Simulation summary

ωB97M-V//PBE0-D3(BJ) run on the gas-phase reaction WCl3(OH)3 → WCl3(OH)2 + OH (remark: not checked against measurements) finished: bond strength as the dissociation enthalpy at T = 298 K = 277.2 kJ/mol, G(products) − G(reactants) at 298 K and 1 bar = 227 kJ/mol, G(products) − G(reactants) at 500 K and 1 bar = 194 kJ/mol, G(products) − G(reactants) at 700 K and 1 bar = 161 kJ/mol
CCSD(T)//PBE0-D3(BJ) run on the gas-phase reaction AlCl2(OPh) → AlCl2 + OPh (remark: not checked against measurements) finished: bond strength as the dissociation enthalpy at T = 298 K = 404.5 kJ/mol
ωB97M-V//PBE0-D3(BJ) run on gas-phase reaction Si(NMe2)3(Me-amd) → Si(NMe2)3 + Me-amd, Me-amd: N,N'-dimethylacetamidinato (remark: not checked against measurements) finished: bond strength as the dissociation enthalpy at T = 298 K = 423.4 kJ/mol, G(products) − G(reactants) at 298 K and 1 bar = 354 kJ/mol, G(products) − G(reactants) at 500 K and 1 bar = 307 kJ/mol, G(products) − G(reactants) at 700 K and 1 bar = 260 kJ/mol
r2SCAN-D4//PBE0-D3(BJ) run on gas-phase reaction Ag(hfac)(OH2) → Ag(hfac) + H2O, hfac: hexafluoroacetylacetonato (remark: not checked against measurements) finished: bond strength as the dissociation enthalpy at T = 298 K = 67.9 kJ/mol
ωB97M-V//PBE0-D3(BJ) run on gas-phase reaction Zn(nacnac)2 → Zn(nacnac) + nacnac, nacnac: N,N'-dimethyl-2,4-pentanediiminato (remark: not checked against measurements) finished: bond strength as the dissociation enthalpy at T = 298 K = 403.7 kJ/mol, G(products) − G(reactants) at 298 K and 1 bar = 338 kJ/mol, G(products) − G(reactants) at 500 K and 1 bar = 291 kJ/mol, G(products) − G(reactants) at 700 K and 1 bar = 244 kJ/mol
PBE0-D3(BJ) run on the gas-phase reaction AlMe(NMe2)2 → Al(NMe2)2 + Me (remark: not checked against measurements) finished: bond strength as the dissociation enthalpy at T = 298 K = 339.5 kJ/mol, reaction entropy at 298 K and 1 bar = 150 J/(mol K)
ωB97M-V//PBE0-D3(BJ) run on gas-phase reaction SeMe(OSiMe3) → SeMe + OSiMe3 (remark: not checked against measurements) finished: bond strength as the dissociation enthalpy at T = 298 K = 269.8 kJ/mol, G(products) − G(reactants) at 298 K and 1 bar = 220 kJ/mol, G(products) − G(reactants) at 500 K and 1 bar = 184 kJ/mol, G(products) − G(reactants) at 700 K and 1 bar = 149 kJ/mol
ωB97M(2)//PBE0-D3(BJ) run on gas-phase reaction GeEtCl3 → GeCl3 + Et finished: bond strength as the dissociation enthalpy at T = 298 K = 329.3 kJ/mol
CCSD(T)//PBE0-D3(BJ) run on gas-phase reaction WOCl4(NCMe) → WOCl4 + MeCN, NCMe: acetonitrile finished: bond strength as the dissociation enthalpy at T = 298 K = 64.3 kJ/mol
PBE0-D3(BJ) run on gas-phase reaction HfEt3 → HfEt2 + Et (remark: not checked against measurements) finished: bond strength as the dissociation enthalpy at T = 298 K = 277.8 kJ/mol, reaction entropy at 298 K and 1 bar = 174 J/(mol K)
ωB97M(2)//PBE0-D3(BJ) run on the gas-phase reaction Si(NCO)(OMe)3 → Si(OMe)3 + NCO (remark: not checked against measurements) finished: bond strength as the dissociation enthalpy at T = 298 K = 540.4 kJ/mol
r2SCAN-D4//PBE0-D3(BJ) run on gas-phase reaction ReCl(CO)5 → ReCl(CO)4 + CO (remark: not checked against measurements) finished: bond strength as the dissociation enthalpy at T = 298 K = 131.0 kJ/mol
ωB97M(2)//PBE0-D3(BJ) run on gas-phase reaction CaCl2 → CaCl + Cl (remark: not checked against measurements) finished: bond strength as the dissociation enthalpy at T = 298 K = 468.7 kJ/mol
r2SCAN-D4//PBE0-D3(BJ) run on gas-phase reaction Ge(OH) → Ge + OH (remark: not checked against measurements) finished: bond strength as the dissociation enthalpy at T = 298 K = 406.9 kJ/mol
PBE0-D3(BJ) run on gas-phase reaction ZrH(NMe2)3 → Zr(NMe2)3 + H (remark: not checked against measurements) finished: bond strength as the dissociation enthalpy at T = 298 K = 308.4 kJ/mol, reaction entropy at 298 K and 1 bar = 115 J/(mol K)
CCSD(T)//PBE0-D3(BJ) run on gas-phase reaction Ag(OH) → Ag + OH (remark: not checked against measurements) finished: bond strength as the dissociation enthalpy at T = 298 K = 234.1 kJ/mol
PBE0-D3(BJ) run on gas-phase reaction VI3 → VI2 + I finished: bond strength as the dissociation enthalpy at T = 298 K = 200.4 kJ/mol, reaction entropy at 298 K and 1 bar = 117 J/(mol K)
r2SCAN-D4//PBE0-D3(BJ) run on the gas-phase reaction InH2F → InH2 + F (remark: not checked against measurements) finished: bond strength as the dissociation enthalpy at T = 298 K = 493.8 kJ/mol
ωB97M(2)//PBE0-D3(BJ) run on gas-phase reaction Co(dmp)2 → Co(dmp) + dmp, dmp: 3-dimethylaminopropyl (remark: not checked against measurements; far from the other functionals; a ground state's spin is unsure) finished: bond strength as the dissociation enthalpy at T = 298 K = 353.6 kJ/mol
ωB97M-V//PBE0-D3(BJ) in PySCF run on the gas-phase reaction SiHCl3 → SiCl3 + H finished: bond strength as the dissociation enthalpy at T = 298 K = 388.1 kJ/mol
ωB97M-V//PBE0-D3(BJ) run on gas-phase reaction ZrEt4 → ZrEt3 + Et (remark: not checked against measurements) finished: bond strength as the dissociation enthalpy at T = 298 K = 292.4 kJ/mol, G(products) − G(reactants) at 298 K and 1 bar = 238 kJ/mol, G(products) − G(reactants) at 500 K and 1 bar = 199 kJ/mol, G(products) − G(reactants) at 700 K and 1 bar = 161 kJ/mol
ωB97M-V//PBE0-D3(BJ) run on the gas-phase reaction Zn(dmp)2 → Zn(dmp) + dmp, dmp: 3-dimethylaminopropyl (remark: not checked against measurements) finished: bond strength as the dissociation enthalpy at T = 298 K = 329.6 kJ/mol, G(products) − G(reactants) at 298 K and 1 bar = 260 kJ/mol, G(products) − G(reactants) at 500 K and 1 bar = 211 kJ/mol, G(products) − G(reactants) at 700 K and 1 bar = 162 kJ/mol
CCSD(T)//PBE0-D3(BJ) run on the gas-phase reaction Y(NHMe)3 → Y(NHMe)2 + NHMe (remark: not checked against measurements) finished: bond strength as the dissociation enthalpy at T = 298 K = 369.5 kJ/mol
ωB97M(2)//PBE0-D3(BJ) run on gas-phase reaction Y(SiH3)3 → Y(SiH3)2 + SiH3 (remark: not checked against measurements) finished: bond strength as the dissociation enthalpy at T = 298 K = 232.4 kJ/mol